Simulation summary

crystal; symmetry; functional; Curie Weiss temperature [K]; fastest magnon speed [km/s]; slowest magnon speed [km/s]
LiFeF3; P21/m; r2SCAN+U; 4.0; 0.31; 0.06